Simulation summary

monoclinic LaAlTe2 (space group No. 6), -3.6% strain applied along the [001] axis
functional: HSE06
a: 4.489 Å
unit-cell parameter b: 4.452 Å
length of lattice vector c: 6.093 Å
crystal density: 6.092 g/cm3
average nearest-neighbor distance: 2.838 Å
minimum distance from Al to its nearest neighbors: 2.646 Å

MgHg2S3 (space group Imm2)
functional: r2SCAN
a: 4.144 Å
unit-cell parameter b: 12.37 Å
length of lattice vector c: 5.810 Å
crystal density: 5.818 g/cm3
average nearest-neighbor distance: 2.488 Å

Pb2Sn2SSe3 (space group Pmm2), -0.75% uniaxial strain along [010]
functional: r2SCAN
a: 4.257 Å
unit-cell parameter b: 6.038 Å
length of lattice vector c: 8.654 Å
crystal density: 6.874 g/cm3
average nearest-neighbor distance: 2.915 Å
minimum distance from Se to its nearest neighbors: 2.927 Å

Ga2SeS (space group R3m), -1% uniaxial strain along [1-100]
functional: r2SCAN+D3(BJ)
a: 3.643 Å
length of lattice vector c: 47.47 Å
crystal density: 4.544 g/cm3
average nearest-neighbor distance: 2.383 Å
minimum distance from Ga to its nearest neighbors: 2.343 Å
maximum distance from Ga to its first-shell neighbors: 2.437 Å